At the r2SCAN+U, by a search for non-collinear orders level, spinel CoCr2O4 (space group Fd-3m) shows a net moment with spins free to turn of 3.00 μB per formula unit.